DFT results

| Crystal | Space group | Case | Method | Remark | Result |
|---|---|---|---|---|---|
| PbSrPBr | R3m, rhombohedral | - | MS0 | doubtful: it includes the strain energy of another functional's geometry | formation energy -1.18 eV/atom |
| WAlO4 | Cmmm | -0.75% uniaxial strain along [010] | LDA | - | density of states within about 0.2 eV of the Fermi level 0.216 states/eV per atom |
| Y₃Cr₅O₁₂ | Ia3̄d, cubic | - | HSE06 | - | magnetic moment 0.75 μB/atom |
| Cu₄AlGa₂BS₈ | C2, monoclinic | under biaxial strain of -0.5% in the (001) plane | SCAN+rVV10 | - | calculated band gap 1.78 eV |